{"compound": "monoclinic La2S3Se", "space_group": "Pc, #7", "method": "r2SCAN meta-GGA", "formation energy [eV/atom]": -2.13}
{"compound": "orthorhombic Sc6Ru5Ge (scandium ruthenium germanide)", "space_group": "Immm, #71", "system": "(001)-oriented surface, d_slab = 13.5 Å", "method": "HSE06 hybrid DFT", "work function [eV]": 4.03}
{"compound": "A15 Mo3Ge", "space_group": "Pm-3n", "system": "Al substituting for Ge, 25% Al", "method": "WC", "density of states within about 0.4 eV of the Fermi level [states/eV per atom]": 0.505}
{"compound": "Ag2CdSiS2Se2", "space_group": "C2", "system": "Zn substituting for Ag, 1 in 8", "method": "HSE06 hybrid DFT", "theoretical widest gap near the Fermi level [eV]": 1.523, "theoretical gap between filled and empty levels [eV]": 0.000}
{"compound": "TiTaW", "space_group": "P3m1", "method": "DFT (PBEsol)", "formation energy [eV/atom]": -0.04}
{"compound": "rhombohedral Mo2Mn3Co intermetallic", "space_group": "R-3m, #166", "method": "DFT (PBEsol)", "formation energy [eV/atom]": -0.10}
{"compound": "monoclinic Ti4Zn2Al3Ga3 intermetallic", "space_group": "Cm, #8", "method": "r2SCAN+D3(BJ)-ATM", "remark": "doubtful: it includes the strain energy of another functional's geometry", "energy of mixing from Ti2ZnAl3 and Ti2ZnGa3 in the Cmmm structure [meV/atom]": -5.282}
{"compound": "rhombohedral Sc3Hf5P8 (scandium hafnium phosphide)", "space_group": "R-3m, #166", "method": "HISS", "elastic constant C33 [GPa]": 226.8, "elastic constant C44 [GPa]": 119.3, "Poisson's ratio (Hill average)": 0.229}
{"compound": "hexagonal MoPt5 intermetallic", "space_group": "P-62m, #189", "method": "DFT (PBEsol)", "bulk modulus [GPa]": 297}
{"compound": "monoclinic BrRhTe", "space_group": "C2/m, #12", "system": "2D slab, 2-layer", "method": "r2SCAN+D3(BJ)-ATM", "mean electron effective mass [m_e]": 0.34}
{"compound": "BaPdZnSb2", "space_group": "P4/nmm", "system": "(110) surface, 7.1 Å film", "method": "DFT (PBEsol)", "density of states within about 0.2 eV of the Fermi level [states/eV per atom]": 0.496}
{"compound": "monoclinic Ba2CaUO6 (barium calcium uranium oxide)", "space_group": "P2_1/c, #14", "system": "Ba_U^{0}, 40-atom host supercell, chemical potentials taken from the elemental phases", "method": "DFT (PBEsol)", "formation energy [eV]": 13.38}
{"compound": "monoclinic La5YSb6 (lanthanum yttrium antimonide)", "space_group": "C2/m, #12", "system": "Vac_Sb^{0} (site 1 of 2), 36-atom host supercell, chemical potentials taken from the elemental phases", "method": "DFT (PBEsol)", "formation energy [eV]": 3.03}
{"compound": "orthorhombic potassium cyanide (001)", "space_group": "Pmmn, #59", "system": "d_slab = 10.5 Å", "method": "N12-SX", "electron affinity [eV]": 1.02}
{"compound": "tetragonal Co5Pd intermetallic", "space_group": "P4/mmm, #123", "method": "DFT (PBEsol)", "lowest optical phonon at the zone centre (negative if imaginary) [cm⁻¹]": 105.8}
{"compound": "cubic HoTl3 intermetallic", "space_group": "Pm-3m, #221", "system": "(111)-oriented surface, d_slab = 5.4 Å", "method": "DFT (PBEsol)", "net magnetic moment [μB/atom]": 0.84}